First-principles data

[HSE06@PBE] MgZnF4, slab model of the (100) surface, approximately 13 Å in thickness, {110}-oriented in the parent tetragonal frame, chlorine in place of the outermost fluorine: calculated energy gap = 2.82 eV
[PBE] (101)-oriented Zr2Al surface (space group I4/mcm, #140), 12.7 Å slab: calculated energy gap = 0.00 eV [experiment: bulk Zr2Al (phase not stated): band gap 0 eV (metallic, no gap)]